DFT results

[r2SCAN+rVV10] bare NiAl(110), surface Ni atom (bonded to 6 Al and 4 Ni, and to Br of the adsorbate; 0.2 Å below the adsorbate-free surface's top heavy atom; one of 2 alike) beside reacted SiBr4 (split into Br3Si (on Al and Ni) and Br (on Al and Ni)), coverage 1.08 per nm² (remark: other products may be lower): shortest Ni–Al bond length = 2.39 Å, length of the longest nickel–aluminum bond = 2.58 Å, length of the shortest nickel–nickel bond = 2.78 Å, longest Ni–Ni bond = 2.88 Å, Ni(surface)-Br(adsorbate) bond distance = 2.55 Å